Computed values

Formula & Symmetry & System & Method & Result \\
\hline
Sr$_{6}$Rh$_{2}$Ag & #162 & Pd$_{\mathrm{Rh}}$ defect, doped with 25% palladium & DFT-PBEsol & density of states within about 0.4 eV of the Fermi level 0.572 states/eV per atom \\
BaOsF6 & R-3m & (11-20) surface, 11.3 Å film & hybrid DFT (HSE06) & largest spin moment on one atom 1.221 μB \\